First-principles data

According to PBEsol, In3Ga3SbAs5 in Cm, #8 has a longitudinal acoustic velocity (polycrystalline average) of 4.227 km s⁻¹, a shear sound speed (polycrystalline) of 2.347 km s⁻¹ and a Debye temperature from elastic constants of 261.6 K. According to PBEsol, GaB3P4 in P-43m, #215 has a longitudinal acoustic velocity (polycrystalline average) of 9.120 km s⁻¹, a shear sound speed (polycrystalline) of 5.687 km s⁻¹ and a Debye temperature from elastic constants of 783.5 K. At the GFN1-xTB (tight binding) level, diamond cubic Si in Fd-3m shows a longitudinal acoustic velocity (polycrystalline average) of 8.314 km s⁻¹, a shear sound speed (polycrystalline) of 4.705 km s⁻¹ and a Debye temperature from elastic constants of 556.1 K. As measured, it has a longitudinal speed of sound of 8.95 km/s (298 K, isotropic average from elastic moduli), a transverse speed of sound of 5845 m/s (diamond, 298 K) and a Debye temperature of 640 K (diamond, 300 K). According to rev-vdW-DF2, gallium antimonide (remark: doubtful) has a longitudinal acoustic velocity (polycrystalline average) of 3.821 km s⁻¹, a shear sound speed (polycrystalline) of 2.161 km s⁻¹ and a Debye temperature from elastic constants of 229.8 K. Measurements on it find a longitudinal speed of sound of 4.3 km/s, a transverse speed of sound of 2.52 km/s and a Debye temperature of 266 K (zincblende, 300 K).